{"compound": "Ag2AlBSe4(100) slab", "space_group": "I-4", "system": "14.4 Å thick film", "method": "HSE06", "calculated smallest direct gap [eV]": 1.700}
{"compound": "Mo3Ni2N", "space_group": "P4132", "system": "S substituting for N, 1 in 4", "method": "AM05", "density of states within about 0.4 eV of the Fermi level [states/eV per atom]": 0.694}
{"compound": "HfTi3C2", "space_group": "P-3m1", "system": "neutral titanium vacancy (V_Ti), 36-atom supercell", "method": "r2SCAN", "mean outward shift of the defect site's first shell of neighbours [Å]": 0.132, "largest shift of a host atom [Å]": 0.139}
{"compound": "Ru6CoAg", "space_group": "P4/mmm", "system": "gold at the silver position (Au_Ag), sublattice concentration 1/4", "method": "r2SCAN", "substitution energy [eV]": -0.80}